Calculated properties

a mean-field microkinetic model on r2SCAN+rVV10//rev-vdW-DF2 (worse than guessing on published processes) run on thermal atomic layer deposition of rhodium on the Rh(100) surface from [Rh(acac)(cod)] with consecutive O3 and H2 exposures, doses: 10 Pa for 2 s then 100 Pa for 10 s then 100 Pa for 10 s, with 5 s purges, acac: acetylacetonate, cod: 1,5-cyclooctadiene (remark: this model missed its lab check; the model has no sink for the precursor's carbon, so any that stays limits growth; saturation is unsure, as dense layers rebuild the surface; self-limited growth) finished: net GPC (Rh, 200 °C) = 1.3 atoms/nm², net GPC (Rh, 300 °C) = 1.4 atoms/nm², net GPC (Rh, 400 °C) = 1.3 atoms/nm²